Computed values

| Formula | Space group | Case | Functional | Electron work function [eV] | experiment |
|---|---|---|---|---|---|
| InV<sub>2</sub>O<sub>5</sub> | Cmcm | (023) surface plane | r2SCAN meta-GGA | 4.3 | - |
| Sm-type lithium | - | (01-12) surface plane | r²SCAN+rVV10 | 3.1 | Li (bcc, Im-3m): work function 2.9 eV (polycrystal, field emission) |
| MgRhP | P-62m | (10-11) surface plane | r2SCAN meta-GGA | 3.9 | - |
| Fe<sub>7</sub>Pt<sub>6</sub> | R-3m | (01-12) surface plane | r2SCAN meta-GGA | 4.8 | - |
| ThMn<sub>2</sub>Co<sub>3</sub> | P6/mmm | (30-31) surface plane | r2SCAN meta-GGA | 3.5 | - |
| Mg<sub>6</sub>NiTe<sub>2</sub> | P-62m | (10-10) surface plane | r²SCAN+rVV10 | 3.3 | - |
| Sc2V3Si4 | P21/c | (001) surface | r2SCAN meta-GGA | 3.8 | - |
| Fe4Zn | R-3m | (11-23) surface | r2SCAN meta-GGA | 4.1 | - |
| La<sub>2</sub>In<sub>3</sub>Sn<sub>3</sub> | Pmmm | (011) surface plane | r2SCAN meta-GGA | 3.7 | - |
| Sc<sub>3</sub>PtCu<sub>2</sub> | P-3m1 | (10-12) surface plane | r2SCAN meta-GGA | 3.6 | - |
| LiSrCu | Pnma | (112) surface | r2SCAN meta-GGA | 2.8 | - |
| La<sub>3</sub>ZnO | Cmcm | (130) surface plane | r2SCAN meta-GGA | 2.7 | - |
| Ag<sub>2</sub>MoCl<sub>6</sub> | R-3 | (10-17) surface plane | r²SCAN+rVV10 | 6.4 | - |
| A15 Mo3Ga | Pm-3n | (221) surface | r2SCAN meta-GGA | 4.2 | - |
| MnPd<sub>4</sub> | I4/m | (001) surface plane | r2SCAN meta-GGA | 4.7 | - |
| Ca<sub>2</sub>Si<sub>3</sub> | Cmcm | (010) surface plane | r2SCAN meta-GGA | 1.9 | - |
| Pr<sub>2</sub>Ni<sub>3</sub>Ge<sub>5</sub> | Ibam | (121) surface plane, no spin | r2SCAN meta-GGA | 3.1 | - |
| Ca<sub>5</sub>Au<sub>4</sub> | P2<sub>1</sub>/c | (100) surface plane | r²SCAN+rVV10 | 3.3 | - |
| HfRh<sub>3</sub>B | Pm-3m | (210) surface plane | r2SCAN meta-GGA | 4.1 | - |
| cubic Laves phase ZrFe<sub>2</sub> | - | (331) surface plane | r2SCAN meta-GGA | 3.6 | - |
| Ba5Te3I3 | C2/m | (101) surface | r2SCAN meta-GGA | 2.1 | - |
| Sc<sub>3</sub>Mo<sub>4</sub> | R-3m | (11-26) surface plane | r2SCAN meta-GGA | 3.4 | - |
| hexagonal barium titanium sulfide | P6<sub>3</sub>/mmc | (10-10) surface plane | r²SCAN+rVV10 | 4.4 | - |
| Rb<sub>2</sub>HgAsBr<sub>6</sub> | Fm-3m | (211) surface plane | r²SCAN+rVV10 | 4.7 | - |